At the PET-MAD-S 1.6+D3(BJ) (machine-learned potential) level, a sheet of BiSb3Se2Te4 (+0.5% biaxial strain in its plane) shows an energy difference ΔE with respect to the unstrained lattice of 0.313 meV atom⁻¹ and a mean normal membrane stress (tension positive) of 0.337 N/m. At the PET-OMAD-S (machine-learned potential) level, an ultrathin sheet of ordered As₂Se₁.₅S₁.₅ (uniaxial Δa/a_0 = +2%, with a the shortest lattice vector) (remark: doubtful: it relaxed to a cell whose proportions differ from the given one's by over 8%) shows an energy difference ΔE with respect to the unstrained lattice of 0.532 meV atom⁻¹ and a 2D uniaxial stress σ (positive in tension) of 0.171 N/m.